GaCs<sub>3</sub>Ge<sub>2</sub>O<sub>7</sub> [C2/c] was studied in DFT-r2SCAN, where its effective mass of holes at 17° to the bc-plane normal equals 7.7 m_0, its effective mass of holes in the b direction equals 25 m_0 and its hole eff. mass (17° from c) equals 47 m_0.